Computed values

triclinic V$_4$La$_{11}$O$_{26}$ (P$\bar{1}$, #2); r2SCAN; net magnetization: 0.02 μ_B/atom
tetragonal Zn$_2$GeSiP$_4$ (I$\bar{4}$, #82), substitutional C on the P site; DD-RSH-CAM; (0/-) charge transition level above the VBM: 0.04 eV; (0/-) charge transition level below the CBM: 1.92 eV
Mg$_x$Zn$_{1-x}$Te (x = 0.889) (F$\bar{4}$3m, #216), random solid solution; HSE06; energy of the lowest conduction state at X above the VBM: 3.48 eV
ThNF (R-3m), Nb on Th's site; r²SCAN with HSE06 band edges (remark: further charges may be stable); ZPL (h⁺ capture at q = 0): 2.49 eV; d$_{FC}$ (hole capture, initial charge state 0): 0.72 eV; avg. phonon energy (h⁺ capture at q = 0): 75 meV; Huang–Rhys factor S (lower bound, hole capture, q = 0): 9.6; classical barrier ΔE$_b$ for non-radiative hole capture in the 0 charge state: 1.09 eV; luminescence band maximum for radiative capture of a hole by the defect with charge 0: 1.77 eV
M'-dysprosium orthotantalate (0 0 1), O termination above O and DyTa, from the bulk band edges; HSE06 (remark: 4f levels left out); EA: 2.99 eV
orthorhombic rubidium fluoroborate (0 0 1) (Pnma, #62), F termination above F and Rb; r2SCAN; E$_{surf}$: 0.15 J m-2
wurtzite aluminium nitride, substitutional O on the N site complexed with substitutional Ti on the Al site; HSE06 (remark: shallow levels aren't counted); most positive stable charge state: 2 e; lower limit of the stable charge-state range: -1 e
monoclinic Ti$_3$Te$_4$ (C2/m, #12); r²SCAN+rVV10; atomic volume: 24.6 Å³ per atom